At the r²SCAN+rVV10 shifted to the HSE06 gap level, AgK2PS4 (P-1) shows a real part of the refractive index at 589 nm with the electric field 15° off the b axis of 2.11, a n (λ = 589 nm, E nearly ⊥ ab) of 2.17 and a refractive index at 589 nm in a direction 10° from the a axis of 2.19.

At the r²SCAN+rVV10 shifted to the HSE06 gap level, VSnKSe4 (Pm) shows a n (λ = 589 nm, E nearly ⊥ ab) of 2.65, a RI at 589 nm (along b) of 3.30 and a refractive index at 589 nm in a direction 4° from the a axis of 3.87.

According to r²SCAN shifted to the HSE06 gap, ReMoNdO8 (P21/c) has a refractive index at 589 nm in a direction 8° from the a axis of 1.95, a RI at 589 nm (along b) of 1.96 and a n (λ = 589 nm, E nearly ⊥ ab) of 1.97.

At the r²SCAN+rVV10 shifted to the HSE06 gap level, AmBaCl6 (R-3) shows a n(E ⊥ c) at 589 nm of 2.04 and a nc(589 nm) of 2.10.

At the r²SCAN+rVV10 shifted to the HSE06 gap level, RbInO (C2/m) shows a refractive index at 589 nm in a direction 37° from the a axis of 2.53, a 589 nm refractive index for polarization 21° off the c-axis of 2.79 and a RI at 589 nm (along b) of 3.08.

According to r²SCAN shifted to the HSE06 gap, Pb2Cu7As6O24 (P-1) has a real part of the refractive index at 589 nm with the electric field 15° off the b axis of 1.95, a refractive index at 589 nm in a direction 23° from the a axis of 2.01 and a 589 nm refractive index for polarization 28° off the c-axis of 2.05.

According to r²SCAN shifted to the HSE06 gap, Rb2PuB2O6 (R-3m) has a n(E ⊥ c) at 589 nm of 1.82 and a nc(589 nm) of 1.68.

According to r²SCAN+rVV10 shifted to the HSE06 gap, NbRb2Br5Cl (I4mm) has a n(E ⊥ c) at 589 nm of 2.01 and a nc(589 nm) of 2.07.